Calculated properties

magnesium iron aluminum silicide (Mg3FeAl9Si5) (space group P31m, trigonal) by r²SCAN => lattice parameter along the a axis 6.587 Å, lattice constant c 7.840 Å
SrHN (space group Cmcm), (001) surface, 10.8 Å film by r²SCAN => calculated lowest direct bandgap 1.767 eV
Fe3Ir8 (space group C2/m) by PET-OMat-S (machine-learned potential) (remark: without LO-TO splitting) => maximum zone-center phonon frequency (no LO-TO splitting) 229 1/cm
Pd2InF8 (space group C2/m), O substituting for F (site 3 of 3), 1 in 24 by SevenNet-l3i5 (machine-learned potential) => substitution energy E_sub 2.43 eV
RhPCl2, Si substitutional on P in a sheet, substituted fraction x = 1/9 by PBEsol => substitution energy E_sub 0.96 eV
Ba2AuN2 (space group C2/c), (010) surface, 4.3 Å film by r2SCAN+D4 => CBM depth below vacuum 1.60 eV
scandium hafnium nitride (ScHf4N4) (space group I4/m, tetragonal) by r2SCAN+D3(BJ)-ATM+SOC => average DOS within approximately ±0.2 eV of the Fermi level 0.320 states/eV per atom
Zr-Cu-Al compound ZrCuAl (space group P31m, trigonal), neutral vacant Zr site, 27-atom supercell by PBEsol => average DOS within approximately ±0.4 eV of the Fermi level 0.599 states/eV per atom
Nb-Pd-Ag compound NbPd9Ag2 (space group P4/mmm, tetragonal), Cd substitutional on Ag, substituted fraction x = 1/4 by SOGGA => substitution energy E_sub -0.89 eV
Ba-Ga-Sn compound Ba5Ga5Sn (space group P-6m2, hexagonal) by LDA => average DOS within approximately ±0.4 eV of the Fermi level 0.413 states/eV per atom
yttrium palladium antimonide (YPd6Sb4) (space group P-6m2, hexagonal), neutral Xe in an interstitial position, pure-element reservoirs, 33-atom supercell by HSE06 (remark: doubtful: it includes the strain energy of another functional's geometry) => formation energy 5.91 eV
Rb2IrO2F4 (space group C2/m), (110) surface, 10.3 Å film by r²SCAN => CBM depth below vacuum 4.12 eV
ZrSeTe (space group P63mc, hexagonal), sheet, 1 monolayer by rVV10 => cleaving energy 0.37 J/m2
zirconium titanium oxide (ZrTiO4), (110) film, ~7 Å thick ({100} of the parent tetragonal lattice), outermost O replaced by S by MS-B86bl => CBM depth below vacuum 5.63 eV
magnesium cadmium selenide (MgCdSe2) (space group Cm, monoclinic), (0 1 0)-oriented surface, slab thickness = 10.6 Å by optB86b-vdW => VBM depth below vacuum 6.06 eV
Nb-Mo-Ga compound Nb2MoGa2 (space group P4/mbm, tetragonal), (1 0 0)-oriented surface, slab thickness = 6.7 Å by PBEsol => electron work function 4.33 eV
lanthanum platinum rhodium germanide (LaPtRhGe2), (100) film, ≈8-Å-thick layer with the outermost Pt substituted by Ir, indices in the ordered crystal's lattice basis by r²SCAN => average DOS within approximately ±0.2 eV of the Fermi level 0.539 states/eV per atom
tin platinum oxide (SnPtO4) (space group C2/m, monoclinic), sheet, thickness of 3 layers by HSE06+D3 => cleaving energy 0.40 J/m2
Hf-Ag-Cu compound Hf2AgCu (space group P4mm, tetragonal), Zn substitutional on Ag, substituted fraction x = 1/8 by LDA => average DOS within approximately ±0.4 eV of the Fermi level 0.519 states/eV per atom
Pd-Al compound PdAl (space group P213, cubic), (1 1 0)-oriented surface, slab thickness = 10.3 Å by HSE06 => electron work function 4.60 eV
Si2CGe (space group Pmm2, orthorhombic), Sn substitutional on Si (site 6 of 6), substituted fraction x = 1/24 by HSE06 => average DOS within approximately ±0.4 eV of the Fermi level 0.067 states/eV per atom
SrAsP2 (space group Cm) by LDA => average DOS within approximately ±0.4 eV of the Fermi level 0.106 states/eV per atom, ΔE_mix vs. C2/m SrP3 and C2/m SrAs3 17.23 meV per atom
Y-Rh-Au compound YRhAu2 (space group I-4m2, tetragonal) by PBEsol => average volume per atom 17.8 A^3/atom
Cd2ZnSeTe2 (space group P3m1, trigonal), I substitutional on Te (site 3 of 4), substituted fraction x = 1/16 by AM05 (remark: doubtful: it includes the strain energy of another functional's geometry) => substitution energy E_sub 0.62 eV